Hf2 Ir1 Mo1 (P4/mmm) by r2SCAN meta-GGA → 5d-projected electron count per Hf site in the occupied bands 3.0, band center ε_5d − EF of occupied Hf states -2.41 eV, 4d-projected electron count per Mo site in the occupied bands 5.5, band center ε_4d − EF of occupied Mo states -1.52 eV, 5d-projected electron count per Ir site in the occupied bands 7.9, band center ε_5d − EF of occupied Ir states -3.36 eV
CuNb2O6 (copper niobate) (C2/m) by r²SCAN+U → 3d-projected electron count per Cu site in the occupied bands 9.1, occupied Cu 3d band centre relative to the VBM -3.00 eV, 4d-projected electron count per Nb site in the occupied bands 2.5, occupied Nb 4d band centre relative to the VBM -3.42 eV, 2p-projected electron count per O site in the occupied bands 4.9, occupied O 2p band centre relative to the VBM -2.23 eV
Ga1 In1 Ni1 O4 (Imma) by r²SCAN+U → 4s-projected electron count per Ga site in the occupied bands 0.5, occupied Ga 4s band centre relative to the VBM -6.19 eV, 4p-projected electron count per Ga site in the occupied bands 0.7, occupied Ga 4p band centre relative to the VBM -3.98 eV, 2p-projected electron count per O site in the occupied bands 5.0, occupied O 2p band centre relative to the VBM -2.95 eV
Sb2 Sr1 Zn2 (Amm2) by r²SCAN+rVV10 → 3d-projected electron count per Zn site in the occupied bands 10, band center ε_3d − EF of occupied Zn states -7.54 eV, 5s-projected electron count per Sb site in the occupied bands 1.8, band center ε_5s − EF of occupied Sb states -9.31 eV, 5p-projected electron count per Sb site in the occupied bands 4.7, band center ε_5p − EF of occupied Sb states -2.48 eV
As4 Ca3 Cu3 O16 (P21/c) by r²SCAN+U → 2p-projected electron count per O site in the occupied bands 5.1, occupied O 2p band centre relative to the VBM -2.44 eV
Bi1 In1 Na2 S4 (P2/m) by r2SCAN meta-GGA → 6s-projected electron count per Bi site in the occupied bands 2.0, occupied Bi 6s band centre relative to the VBM -9.55 eV, 6p-projected electron count per Bi site in the occupied bands 2.1, 5s-projected electron count per In site in the occupied bands 0.9, occupied In 5s band centre relative to the VBM -5.90 eV, 5p-projected electron count per In site in the occupied bands 1.5
Ga1 Ti2 V1 (P42/mmc) by r2SCAN meta-GGA → 4p-projected electron count per Ga site in the occupied bands 2.8, band center ε_4p − EF of occupied Ga states -2.56 eV
As3 P1 Sc8 Te4 (R-3m) by r2SCAN meta-GGA → 3p-projected electron count per P site in the occupied bands 4.1, band center ε_3p − EF of occupied P states -3.60 eV, 5s-projected electron count per Te site in the occupied bands 1.7, band center ε_5s − EF of occupied Te states -12.32 eV, 5p-projected electron count per Te site in the occupied bands 4.7, band center ε_5p − EF of occupied Te states -3.94 eV
mullite-type BiMn2O5 by r²SCAN+U → 2p-projected electron count per O site in the occupied bands 5.0, occupied O 2p band centre relative to the VBM -3.34 eV
Al1 Pd5 Pt2 (Pbam) by r2SCAN meta-GGA → 4d-projected electron count per Pd site in the occupied bands 9.3, band center ε_4d − EF of occupied Pd states -2.77 eV, 5d-projected electron count per Pt site in the occupied bands 9.0, band center ε_5d − EF of occupied Pt states -3.05 eV, 3p-projected electron count per Al site in the occupied bands 2.0, band center ε_3p − EF of occupied Al states -4.24 eV
As4 Co6 Hf1 (P-6m2) by r2SCAN meta-GGA → 4p-projected electron count per As site in the occupied bands 3.7, band center ε_4p − EF of occupied As states -5.43 eV
O6 Pt1 Rh2 Zn1 (Cmmm) by r2SCAN meta-GGA → 2p-projected electron count per O site in the occupied bands 4.9, band center ε_2p − EF of occupied O states -4.40 eV
Ir1 Na3 O4 (Cmmm) by r2SCAN meta-GGA → 5d-projected electron count per Ir site in the occupied bands 6.4, occupied Ir 5d band centre relative to the VBM -4.00 eV, 2p-projected electron count per O site in the occupied bands 5.0, occupied O 2p band centre relative to the VBM -3.27 eV
Ni2 O6 Sr1 Te1 (R3) by r²SCAN+U → 3d-projected electron count per Ni site in the occupied bands 8.2, occupied Ni 3d band centre relative to the VBM -2.60 eV, 5s-projected electron count per Te site in the occupied bands 0.7, occupied Te 5s band centre relative to the VBM -9.62 eV, 5p-projected electron count per Te site in the occupied bands 1.2, occupied Te 5p band centre relative to the VBM -5.53 eV
Ga6 In1 Mg1 (P4/mmm) by r2SCAN meta-GGA → 5s-projected electron count per In site in the occupied bands 1.1, band center ε_5s − EF of occupied In states -4.76 eV, 5p-projected electron count per In site in the occupied bands 1.7, band center ε_5p − EF of occupied In states -4.85 eV, 4s-projected electron count per Ga site in the occupied bands 1.3, band center ε_4s − EF of occupied Ga states -5.36 eV
Mn6 Nb1 V5 (Cmmm) by r2SCAN meta-GGA → 4d-projected electron count per Nb site in the occupied bands 4.5, band center ε_4d − EF of occupied Nb states -2.57 eV, 3d-projected electron count per V site in the occupied bands 3.9, band center ε_3d − EF of occupied V states -1.95 eV, 3d-projected electron count per Mn site in the occupied bands 5.8, band center ε_3d − EF of occupied Mn states -2.44 eV